formula & space group & theory & elastic constant (C46) [GPa] \\
\hline
C8H12N2O4S2Zn & P2_1, no. 4 & r2SCAN+rVV10 & 1.3 \\